RPBE ΔSCF on r2SCAN+rVV10 geometries gives a surface Ru atom (bonded to O and 9 Ru, and to N of the adsorbate; 0.9 Å below the adsorbate-free surface's top heavy atom; one of 2 alike) beside the adsorbed product of the step Ti(NMe2)4 → Ti(NMe2)3* + NMe2* on O(2×2)/Ru(0001) surface with hcp-site O at 1/4 ML coverage (surface coverage 0.99 nm⁻²) (remark: its lab check passed, but had no case like this; the product may have lower forms) a Ru 3d5/2 binding energy (referenced to the Fermi level, calibrated to one measured line) of 280.15 eV and a Ru 3d5/2 chemical shift referenced to the substrate's own Ru 3d5/2 line of 0.16 eV.